Simulation summary

formula & system & method & remark & result \\
\hline
one Fe atom on free-standing monolayer 1H-MoS2 with O in place of both S atoms of one column & - & rev-vdW-DF2 on r2SCAN+rVV10 geometries & the same calculation in r2SCAN+rVV10 missed its lab check & energy relative to the free atom (at the transition state for passing through) 0.84 eV; energy relative to an adatom on the pristine sheet (at the transition state for passing through) 3.13 eV \\
dissociation of adsorbed Al(CH$_{3}$CH(CH$_{2}$)CH$_{3}$)3F into adsorbed Al(CH$_{3}$CH(CH$_{2}$)CH$_{3}$)3 and F on Al-terminated RuAl(100) & - & harmonic transition-state theory on optB88-vdW//rev-vdW-DF2 & the same calculation in rev-vdW-DF2 missed its lab check on barriers; only an estimate, as no saddle converged & log10 of the forward rate constant in s⁻¹ (200 °C) -5.8; log10 of the forward rate constant in s⁻¹ (300 °C) -2.3; log10 of the forward rate constant in s⁻¹ (400 °C) 0.2; log10 of the backward rate constant in s⁻¹ (300 °C, per site at unit coverages) 3.7 \\
Si(100)-(2×1), with one H on each dimer atom, then modified (added HF: 1.7 per nm²) & recoil ejection of F from the surface, kick along the outward normal to the F atom, which has 1 F-Si bond to the surface and lies 0.13 Å below the highest atom, 1.18 nm² cell at 0 K & r2SCAN molecular dynamics & not checked against measurements & outward kinetic energy left to the F once it has escaped (estimated after a recoil of 7.781 eV) 0.14 eV; outward kinetic energy left to the F once it has escaped (estimated after a recoil of 9.093 eV) 1.85 eV \\
Zr-alloyed SrTiO$_{3}$ perovskite with 2 Zr on the Ti sublattice per 8 formula units & one special quasirandom structure, stress-free & PBEsol & not checked against measurements & energy relative to 0.75 perovskite SrTiO3 + 0.25 perovskite SrZrO3 60.3 meV per formula unit \\
amorphous oxide with a metal composition of In:Ga:Zn = 4:2:3 & Ga atom (bonded to 4 O; 2.80 Å from the defect) at interstitial H (charge -1; as H on metal; nearest metals In at 1.9 Å, Ga at 2.0 Å, Ga at 2.1 Å, Ga at 2.8 Å and Zn at 3.4 Å) & LAK on r2SCAN geometries & such values missed their lab check; a learned potential made the glass; usually not the lowest form at this charge & quadrupole coupling C_Q of ⁷¹Ga 16.2 MHz \\
gaseous WF6(NHMe2) & name: (dimethylamine)hexafluorotungsten & ωB97X-D3(BJ) & - & largest F-W-N angle 142 degrees \\
gaseous ZnCpCl & name: chloro(cyclopentadienyl)zinc & ωB97M-V//ωB97X-D3(BJ) & - & Zn 4s share of the extra electron's orbital in the rearranged anion 63 %; Cl 3p share of the extra electron's orbital in the rearranged anion 11 %; C 2p share of the extra electron's orbital in the rearranged anion 10 %; share of the extra electron's orbital in the rearranged anion that lies outside the free atoms' occupied shells 14 %; root-mean-square radius of the extra electron's orbital in the rearranged anion 2.0 Å \\
an isolated pair of neutral Ar and Ga atoms & lowest electronic state found, spin-unrestricted & scalar-relativistic r2SCAN & - & net number of unpaired spins (1.1 Å apart) 1; net number of unpaired spins (1.2 Å apart) 1; net number of unpaired spins (1.3 Å apart) 1; net number of unpaired spins (1.4 Å apart) 1; net number of unpaired spins (1.5 Å apart) 1; net number of unpaired spins (1.6 Å apart) 1 \\